Computed values

According to PBE, Ir₃RuO₈ (C2/m) (sheared by +1.5% between the [001] and [100] axes) has a density of states within about 0.4 eV of the Fermi level of 0.473 states/eV per atom.
At the PBE level, Nb3WO8 (P2/m) (+2% biaxial strain in the (001) plane) shows a density of states within about 0.4 eV of the Fermi level of 0.492 states/eV per atom, an energy relative to the unstrained cell of 7.761 meV/atom and a mean in-plane stress, positive in tension of 5.090 GPa.
According to r2SCAN, RuTaS₄ (P2₁/c) (under 10 GPa pressure) has a density of states within about 0.4 eV of the Fermi level of 0.402 states/eV per atom.
At the PBEsol level, Al₈Mn₄Lu (I4/mmm) (under 4 GPa pressure) shows a density of states within about 0.4 eV of the Fermi level of 0.633 states/eV per atom.